Calculated properties

## P adsorbed on Al-terminated NiAl(100), lowest-energy site at a coverage of 1.5 P/nm²
rev-vdW-DF2 results
vibrational frequency of P in the fixed host (lowest of three modes): 198 cm⁻¹
vibrational frequency of P in the fixed host (middle of three modes): 199 cm⁻¹
vibrational frequency of P in the fixed host (highest of three modes): 229 cm⁻¹

## interstitial P atom beneath the Pt(111) surface, P in its lowest-energy position at depths up to 2.15 Å, 2.1 atoms nm⁻²
rev-vdW-DF2 results
vibrational frequency of P in the fixed host (lowest of three modes): 357 cm⁻¹
vibrational frequency of P in the fixed host (middle of three modes): 358 cm⁻¹
vibrational frequency of P in the fixed host (highest of three modes): 433 cm⁻¹